Simulation summary

According to r2SCAN meta-GGA, rhombohedral Ta₁₁CaN₁₂ (space group R32, #155) has a density of 13.87 g/cm³, an energy above competing phases of 154 meV/atom, a cohesive energy of 7.35 eV/atom and a states at Fermi level of 0.08 per eV per atom.